crystal; functional; remark; result
isolated copper adatom on the (111) surface of gold subjected to 3% tensile biaxial strain; transition-state theory on r2SCAN+rVV10; "not checked against measurements; only a scale, as the barrier is under 3 kT"; "Γ_hop per path in the easiest direction at 250 °C 2.8e+11 s⁻¹; Γ_hop per path in the easiest direction at 400 °C 4.8e+11 s⁻¹"
individual Ni atom on the (111) surface of Pt; transition-state theory on PBEsol with r2SCAN+rVV10's prefactor; the same calculation in r2SCAN+rVV10 missed its lab check on barriers; "Γ_hop per path in the easiest direction at 25 °C 1.7e+08 s⁻¹; Γ_hop per path in the easiest direction at 100 °C 1.2e+09 s⁻¹; Γ_hop per path in the easiest direction at 250 °C 1.2e+10 s⁻¹; Γ_hop per path in the easiest direction at 400 °C 4e+10 s⁻¹"
isolated silver adatom on the (0001) surface of titanium subjected to 3% tensile biaxial strain; transition-state theory on RPBE with PBEsol's prefactor; "not checked against measurements; only a scale, as the barrier is under 3 kT"; "Γ_hop per path in the easiest direction at 25 °C 3e+11 s⁻¹; Γ_hop per path in the easiest direction at 100 °C 4.2e+11 s⁻¹; Γ_hop per path in the easiest direction at 250 °C 6.2e+11 s⁻¹; Γ_hop per path in the easiest direction at 400 °C 7.7e+11 s⁻¹"
individual Sn atom on the (111) surface of Ir; transition-state theory on PBEsol with r2SCAN+rVV10's prefactor; "the same calculation in r2SCAN+rVV10 missed its lab check on barriers; only a scale, as the barrier is under 3 kT"; "Γ_hop per path in the easiest direction at 250 °C 9.6e+10 s⁻¹; Γ_hop per path in the easiest direction at 400 °C 1.8e+11 s⁻¹"
one gold atom adsorbed on a 1T-phase SnS₂ monolayer; transition-state theory on rev-vdW-DF2 with r2SCAN+rVV10's prefactor; the same calculation in r2SCAN+rVV10 missed its lab check on barriers; "Γ_hop per path in the easiest direction at 25 °C 310 s⁻¹; Γ_hop per path in the easiest direction at 100 °C 36000 s⁻¹; Γ_hop per path in the easiest direction at 250 °C 8.3e+06 s⁻¹; Γ_hop per path in the easiest direction at 400 °C 1.7e+08 s⁻¹"
a single Rh adatom on Fe(100); transition-state theory on r2SCAN+rVV10 with RPBE's prefactor; this method missed its lab check on barriers; "Γ_hop per path in the easiest direction at 25 °C 8.3e-13 s⁻¹; Γ_hop per path in the easiest direction at 100 °C 7.2e-08 s⁻¹; Γ_hop per path in the easiest direction at 250 °C 0.031 s⁻¹; Γ_hop per path in the easiest direction at 400 °C 40 s⁻¹"
individual Fe atom on the (110) surface of W; transition-state theory on PBEsol with r2SCAN+rVV10's prefactor; the same calculation in r2SCAN+rVV10 missed its lab check on barriers; "Γ_hop per path in the easiest direction at 25 °C 180 s⁻¹; Γ_hop per path in the easiest direction at 100 °C 18000 s⁻¹; Γ_hop per path in the easiest direction at 250 °C 3.4e+06 s⁻¹; Γ_hop per path in the easiest direction at 400 °C 6.2e+07 s⁻¹"
individual Rh atom on the (0001) surface of Os; transition-state theory on PBEsol with r2SCAN+rVV10's prefactor; the same calculation in r2SCAN+rVV10 missed its lab check on barriers; "Γ_hop per path in the easiest direction at 25 °C 16000 s⁻¹; Γ_hop per path in the easiest direction at 100 °C 760000 s⁻¹; Γ_hop per path in the easiest direction at 250 °C 6.3e+07 s⁻¹; Γ_hop per path in the easiest direction at 400 °C 7.3e+08 s⁻¹"
one cobalt atom adsorbed on a 1T-phase HfSe₂ monolayer; transition-state theory on PBEsol with r2SCAN+rVV10's prefactor; "the same calculation in r2SCAN+rVV10 missed its lab check on barriers; functionals disagree on its spin"; "Γ_hop per path in the easiest direction at 25 °C 5.1e-06 s⁻¹; Γ_hop per path in the easiest direction at 100 °C 0.021 s⁻¹; Γ_hop per path in the easiest direction at 250 °C 270 s⁻¹; Γ_hop per path in the easiest direction at 400 °C 52000 s⁻¹"
a single Nb adatom on bare TiC(100); transition-state theory on RPBE with r2SCAN+rVV10's prefactor; the same calculation in r2SCAN+rVV10 missed its lab check on barriers; "Γ_hop per path in the easiest direction at 25 °C 0.0010 s⁻¹; Γ_hop per path in the easiest direction at 100 °C 1.8 s⁻¹; Γ_hop per path in the easiest direction at 250 °C 8900 s⁻¹; Γ_hop per path in the easiest direction at 400 °C 1e+06 s⁻¹"
S adatom on bare RuAl(110); transition-state theory on RPBE with rev-vdW-DF2's prefactor; the same calculation in r2SCAN+rVV10 missed its lab check on barriers; "Γ_hop per path in the easiest direction at 25 °C 13 s⁻¹; Γ_hop per path in the easiest direction at 100 °C 2700 s⁻¹; Γ_hop per path in the easiest direction at 250 °C 1.2e+06 s⁻¹; Γ_hop per path in the easiest direction at 400 °C 3.3e+07 s⁻¹"
a single O adatom on Pd(100); transition-state theory on PBEsol; the same calculation in r2SCAN+rVV10 missed its lab check on barriers; "Γ_hop per path in the easiest direction at 25 °C 4.1e+07 s⁻¹; Γ_hop per path in the easiest direction at 100 °C 3.8e+08 s⁻¹; Γ_hop per path in the easiest direction at 250 °C 4.6e+09 s⁻¹; Γ_hop per path in the easiest direction at 400 °C 1.8e+10 s⁻¹"